Simulation summary

Ta₈CuRuRh₂ intermetallic (I4/mmm, #139) / r2SCAN+SOC / E_f: -0.17 eV atom⁻¹
Ag₂TeS₃ (Cc, #9) / HISS / calculated Eg (direct): 2.294 eV